First-principles data

Compound, System, Functional, Net Bader charge on the adsorbate's original atoms [e], Work function change on adsorption [eV]
dimethylaminosilane on a clean ruthenium (0001) surface, "coverage 0.99 per nm², reacted: split into SiC2H6N (on Ru) and 3 × H (on Ru), 3 Si-H bonds opened", r²SCAN+rVV10, 0.05, -0.96